{"compound": "baddeleyite (ZrO2)", "system": "nearest-neighbor v(O)–C(O) pair, charge +1, spin 1/2, on the O site with 4 Zr at a mean 2.21 Å and the O site with 3 Zr at a mean 2.09 Å, about C1 symmetry, nucleus: Zr with 6 O at 2.07 to 2.24 Å and 1 C at 2.38 Å, 2.38 Å from the atom with the most spin", "method": "r2SCAN on HSE06 geometries", "remark": "this charge is never the stable one; the isotropic part is numerically unsure by about 3 MHz; the isotropic part lacks core polarization; in a test radical the isotropic part was over 25% off the all-electron value", "isotropic ⁹¹Zr HFCC [MHz]": -50.0}